First-principles data

According to PET-MAD-S 1.6 (machine-learned potential), Ta5Nb4 (Fmmm) has a formation energy of 0.00 eV per atom.
At the r²SCAN level, an Ir₂Rh(001) slab (Immm, #71) (16.2 Å thick film) shows a mean nearest-neighbour distance of 2.643 Å, a vertical distance between the film's topmost and bottommost nuclei of 14.60 Å and a minimum distance between any two atoms of 2.577 Å.
At the r²SCAN level, nickel-site palladium (next to 4 Co and 4 Ni) in Y₂Co₅Ni₅ (Pmmm, #47) (1 in every 10 substituted) shows a lattice parameter along the a axis of 4.015 Å, a unit-cell parameter b of 4.717 Å, a c of 8.796 Å, a mean dopant-site bond length (CN = 8) of 2.595 Å and a relative change in volume per atom of 1.979 %.
At the HSE06 level, a (001) film of AgFeO2 (about 10 Å thick (on the ordered crystal's own axes), with Cu for the outermost Ag) shows a computed band-gap energy of 0.00 eV.
According to r²SCAN, Zr₃Pd₂NiAl₃ (P-62m, #189) has a DOS within ~0.4 eV of EF of 0.483 states/eV per atom.
According to PBEsol, a neutral palladium monovacancy (site 2 of 2) in TiPd₃ (I4/mmm, #139) (32-atom cell, Pd-rich growth conditions) has a defect formation energy of 2.23 eV.
According to PET-OMAD-S (machine-learned potential), Hf substituting for Sc in ScNbAs (P4/nmm) (1 in 8) has an energy of substitution of 0.46 eV.
At the r²SCAN level, the (11-20) surface of Y3AsS2 (P-3m1) (5.9 Å film) shows a mean nearest-neighbour distance of 2.732 Å, a vertical distance between the film's topmost and bottommost nuclei of 4.412 Å and a minimum distance between any two atoms of 2.647 Å.
According to PBEsol, ScTiIr (P-62m, #189) has an elastic stiffness constant C33 of 190.5 GPa, an elastic stiffness constant C44 of 35.20 GPa, a Poisson's ratio (Hill) of 0.395, an isotropic aggregate VP of 4.574 km/s, a S-wave velocity of the polycrystalline material of 1.902 km/s and a Debye temperature derived from elastic moduli of 246.2 K.
According to r2SCAN+D3(BJ)-ATM, aluminum-site gold in cubic titanium trialuminide (1 in every 24 substituted) has an energy of substitution of -0.95 eV.
According to SOGGA, TiCo₄Ni₄ (I4/mmm, #139) has a total magnetic moment per atom of 0.75 Bohr magnetons per atom.
According to r²SCAN, the (100) surface of CoPS (P21/c) (10.7 Å film) has an ionization potential of 5.29 eV.
According to PET-MAD-S 1.6 (machine-learned potential), Mg4La4ZnCd3In4 (P-43m) has a G_Hill of 15.77 GPa, a Young's modulus (Voigt–Reuss–Hill average) of 43.28 GPa, a largest normal-mode wavenumber at the simulation cell's Brillouin-zone center of 193.4 1/cm, a mixing energy relative to MgLaZnIn and MgLaCdIn in the F-43m structure of -0.120 meV per atom, a Poisson's ratio (Hill) of 0.372 and an isotropic aggregate VP of 3.522 km/s.
At the r2SCAN+SOC level, neutral antisite silver on the calcium sublattice in CaAgCu₄ (F-43m, #216) (supercell size: 24 atoms, reference: pure elements) (remark: doubtful: it includes the strain energy of another functional's geometry) shows a defect formation energy of 1.08 eV.
At the PBEsol+DMFT level, a sheet of TaNi2Te2 (Pnma) (1 layer) shows a computed band-gap energy of 0.00 eV.
According to PBEsol, Ti₄CuNi₇Al₄ (P-43m, #215) has a DOS within ~0.4 eV of EF of 0.717 states/eV per atom.